Formula, Method, Remark, Result
GaP grown at 600 °C and anion share 0.7 with Be and N doping concentrations of 10^15.4 and 10^18 cm⁻³, VASP (PBEsol), an upper limit, log10 dopant solubility [cm^-3] 10.00
4H-SiC grown at T = 2000 °C with anion share 1 and doped with Be to 10^16.1 cm^-3, HSE06 defect energies in mass action, -, log10 dopant solubility [cm^-3] 18.25
"SnS:N (N_N = 10^17.5 cm⁻³, T_growth = 400 °C, anion share = 1)", VASP (PBEsol), an upper limit, log10 dopant solubility [cm^-3] 10.00
"CuBr, doped with 10^15.1 cm⁻³ Li, grown at 280 °C with anion share 1", VASP (PBEsol with hybrid band edges), a lower limit, log10 dopant solubility [cm^-3] 21.50
"GaAs:Be (N_Be = 10^16.95 cm⁻³, T_growth = 750 °C, anion share = 0.6)", HSE (33% exact exchange) defect and phase energies in mass action, -, log10 dopant solubility [cm^-3] 19.86; dopant supersaturation -1.20 eV
"GaSb grown at 400 °C with anion share 0.45, incorporating 46% GaAs and 10^19.62 beryllium atoms per cm³", our DFT code (r²SCAN), -, log10 dopant solubility [cm^-3] 19.99; dopant supersaturation -0.128 eV
"CuGaO2, doped with 10^20.4 cm⁻³ Mg, grown at 1100 °C with anion share 0.75 and copper share 1", our DFT code (r²SCAN), a lower limit, log10 dopant solubility [cm^-3] 21.50
"ZnTe:Li (N_Li = 10^20.5 cm⁻³, T_growth = 1000 °C, anion share = 1)", HSE (33% exact exchange) defect and phase energies in mass action, -, log10 dopant solubility [cm^-3] 20.47; dopant supersaturation 0.00419 eV